First-principles data

We ran PBEsol on a (100)-oriented surface of tetragonal NdCuAl₃ (I4mm, #107) (4.2-Å-thick slab) and found that its mean nearest-neighbour distance is 2.554 Å, its film thickness (nucleus to nucleus) is 2.492 Å and its smallest interatomic separation is 2.396 Å.